O_i in a-InGaZnO4 (quench rate 3 K/ps), at a site where it rests at charge 0 as a peroxide ion, with O bonded to In at 2.19 Å, In at 2.22 Å, Zn at 2.26 Å, and O bonded to Ga at 2.10 Å, Zn at 2.11 Å; HISS (remark: a learned potential made the glass; not checked against measurements, and a related check on crystals missed; one site in one model); (2−/0) transition level below the conduction band 1.63 eV; (2−/0) transition level above the valence band 2.03 eV